Simulation summary

Task: estimate the HSE06@PBE result for Au3SbS3 (space group R3c).
Answer: computed E_gap 1.42 eV